First-principles data

r2SCAN+rVV10 predicts that Ga-substituted m-phase Hf0.25Zr0.75O2 (P21/c) with a Ga cation fraction of 12.5% and a compensating O-vacancy fraction of 3.12% (σ = 0, single SQS configuration, Zr21Hf7Ga4O62) has a lattice parameter β of the monoclinic cell of 99.1 ° and a volume per cation of 34.46 Å^3.
r2SCAN+rVV10 predicts that Gd-substituted m-phase Hf0.25Zr0.75O2 (P21/c) with a Gd cation fraction of 6.25% and a compensating O-vacancy fraction of 1.56% (σ = 0, single SQS configuration, Zr23Hf7Gd2O63) has a lattice parameter β of the monoclinic cell of 99.1 ° and a volume per cation of 35.46 Å^3.
r2SCAN+rVV10 predicts that m-ZrO2 (space group P21/c) with substitutional Y at 3.12% and Gd at 3.12% of cation sites plus charge-compensating vacancies at 1.56% of O sites (σ = 0, single SQS configuration, Zr30YGdO63) has a lattice parameter β of the monoclinic cell of 99.1 ° and a volume per cation of 35.56 Å^3.
r2SCAN+rVV10 predicts that (Y, V) co-doped monoclinic HfO2 (P21/c) with 3.12% Y and 3.12% V on the cation sites (σ = 0, single SQS configuration, Hf30YVO64) has a lattice parameter β of the monoclinic cell of 99.2 ° and a volume per cation of 34.23 Å^3.